Computed values

At the HSE level, Mo13Nb3 (space group Amm2) (at 20 GPa) shows a density of states within about 0.4 eV of the Fermi level of 0.420 states/eV per atom.
At the r²SCAN level, AlPd2Nb (space group P4/mmm) shows a bulk modulus of 192 GPa.
According to MACE-MPA-0 (machine-learned potential), PtCsO6I (space group P312) has a volume of 19.0 Å³/atom.
According to r²SCAN, MoPtPdSi3 (space group P4mm) (at 20 GPa) has a density of states within about 0.2 eV of the Fermi level of 0.604 states/eV per atom.